r2SCAN meta-GGA run on Zr3GeO7(100) (C2/c, No. 15) finished: surface energy = 0.05 J m⁻²
r2SCAN meta-GGA run on NaCaOF(001) (P4/mmm, No. 123) finished: surface energy = 0.51 J m⁻²
r2SCAN meta-GGA run on Li2Mg3Hg3SiS9(100) (Cm, No. 8) (remark: may be polar) finished: surface energy = 0.46 J m⁻²
r2SCAN meta-GGA run on Ba6Cu4Sc3InO10S4(110) (Amm2, No. 38) finished: surface energy = 0.85 J m⁻²